Calculated properties

- monoclinic HfO₂, (Ba_Hf–V_O) defect complex, charge +1, spin 1/2, on the O site with 3 Hf at a mean 2.08 Å, about C1 symmetry, nucleus: Ba with 8 O at 2.40 to 3.35 Å, part of the defect, 2.42 Å from the atom with the most spin: HSE06 (remark: this charge is never the stable one) quadrupole coupling eQVzz/h of ¹³⁷Ba -162 MHz, field-gradient asymmetry η 0.69, net spin on the atom (in its Voronoi cell) 0.033 electrons, net s spin on the atom (in its PAW sphere) 0.002 electrons, net p spin on the atom (in its PAW sphere) 0.023 electrons, net d spin on the atom (in its PAW sphere) 0.011 electrons